Compound & Symmetry & Case & Method & Remark & Result \\
\hline
YMg2Ru2 & I4/mmm & - & DFT (PBEsol) & - & calculated VBM–CBM gap 0.00 eV \\
AcTaO4 & P21/c & - & DFT (r2SCAN) & - & electronic dielectric constant 4.52; lowest optical phonon frequency ω_opt(Γ) 42 cm⁻¹; highest Γ-point phonon frequency including LO–TO splitting 867 cm⁻¹; mean wavenumber of the polar vibrational modes 138 cm⁻¹ \\
ScMgH4 & R-3m, #166 & - & DFT (PBEsol) & - & electrical resistivity due to phonon scattering at 300 K along the least resistive direction 15.78 μΩ·cm; resistivity anisotropy ρ_max/ρ_min 1.89; resistivity of a square wire of width 8 nm at 300 K 31.8 μΩ·cm \\
NaNbTe2 & P6_3/mmc, #194 & - & an independent-particle absorption spectrum (r2SCAN+rVV10, shifted to G0W0's gap) & on G0W0's gap & birefringence (λ = 1064 nm) 1.993; 1064 nm refractive index 4.62 \\
3R-copper scandium oxide & - & temperature: 300 & Boltzmann equation in PET-MAD (on a structure that the potential relaxed and DFT didn't) & - & MLIP-BTE mean free path Λ_50 at 50% thermal conductivity accumulation at 300 K 93.6 nm \\
LiInI & Cmcm, #63 & - & r2SCAN+rVV10 & - & E_form -0.82 eV per atom \\
MgIr2Zn & Fm-3m & - & DFT (PBEsol) & - & E_form -0.13 eV per atom \\
ZnC2O4 (zinc oxalate) & P2_1/c, #14 & - & r2SCAN+rVV10 & - & cell volume per atom 10.1 Å^3/atom \\
Rb2Cr3Se4 & Cm, #8 & - & hybrid DFT (HSE06) & - & calculated VBM–CBM gap 1.49 eV \\
Rb2PdPb6 & P-62m, #189 & - & r2SCAN+rVV10 & - & cell volume per atom 35.8 Å^3/atom \\
LiPt2S3 & P6_3mc, #186 & - & r2SCAN+rVV10 & - & lowest optical phonon frequency ω_opt(Γ) 25 cm⁻¹; highest Γ-point phonon frequency including LO–TO splitting 362 cm⁻¹ \\
GaOCl (gallium oxychloride) & Pca2_1, #29 & - & r2SCAN+rVV10 & - & ρ 3.44 g/cm^3; energy relative to the most stable decomposition products 2 meV atom⁻¹; cohesion energy 4.20 eV per atom \\